DFT results

At the rev-vdW-DF2 level, the reaction Ru(cymene)(chd)(g) + 16 O2(g) → Ru(s) + 16 CO2(g) + 11 H2(g) (chd: 1,3-cyclohexadiene, cymene: p-cymene) (remark: this method missed its lab check, putting depositions too far uphill) shows a ZPE-uncorrected reaction energy (electronic energies only) of -61.76 eV, a thermodynamic driving force as ΔG of reaction at 200 °C, each gas at 1 bar of -68.88 eV, a thermodynamic driving force as ΔG of reaction at 300 °C, each gas at 1 bar of -70.03 eV and a thermodynamic driving force as ΔG of reaction at 400 °C, each gas at 1 bar of -71.22 eV.

At the rev-vdW-DF2 level, the reaction Rh(hfac)(CO)2(g) + 15/2 H2O2(g) → Rh(s) + 2 CF2O(g) + 5 CO2(g) + 7 H2O(g) + 2 HF(g) (hfac: hexafluoroacetylacetonate) (remark: this method missed its lab check, putting depositions too far uphill) shows a ZPE-uncorrected reaction energy (electronic energies only) of -24.46 eV, a thermodynamic driving force as ΔG of reaction at 200 °C, each gas at 1 bar of -29.73 eV, a thermodynamic driving force as ΔG of reaction at 300 °C, each gas at 1 bar of -30.77 eV and a thermodynamic driving force as ΔG of reaction at 400 °C, each gas at 1 bar of -31.78 eV.

At the optB88-vdW//rev-vdW-DF2 level, the reaction Mo(PhEt)2(g) → Mo(s) + 3/2 cyclo[C(CHCH2)CHCHCHCHCH](g) + 2 C2H4(g) (PhEt: ethylbenzene) (remark: this method missed its lab check, putting depositions too far uphill) shows a ZPE-uncorrected reaction energy (electronic energies only) of 1.54 eV, a thermodynamic driving force as ΔG of reaction at 200 °C, each gas at 1 bar of -0.84 eV, a thermodynamic driving force as ΔG of reaction at 300 °C, each gas at 1 bar of -1.30 eV and a thermodynamic driving force as ΔG of reaction at 400 °C, each gas at 1 bar of -1.76 eV.

At the optB88-vdW//rev-vdW-DF2 level, the reaction Ir(C2H4)2Cp(g) + 125/12 O2(g) → Ir(s) + 9 CO2(g) + 11/3 H2(g) + 17/6 H2O(g) (remark: this method missed its lab check, putting depositions too far uphill) shows a ZPE-uncorrected reaction energy (electronic energies only) of -43.59 eV, a thermodynamic driving force as ΔG of reaction at 200 °C, each gas at 1 bar of -46.06 eV, a thermodynamic driving force as ΔG of reaction at 300 °C, each gas at 1 bar of -46.50 eV and a thermodynamic driving force as ΔG of reaction at 400 °C, each gas at 1 bar of -46.96 eV.